First-principles data

monoclinic hafnium oxide, gold at the hafnium position (Au_{Hf}), charge +2, spin 1/2, about C1 symmetry, nucleus: Hf with 7 O at 2.01 to 2.29 Å, 2.19 Å from the atom with the most spin, mean of 2 alike by r2SCAN on HSE06 geometries (remark: the isotropic part lacks core polarization) -> isotropic ¹⁷⁷Hf hyperfine coupling a -14.4 MHz, axial ¹⁷⁷Hf hyperfine coupling b (A∥ = a + 2b) 0.75 MHz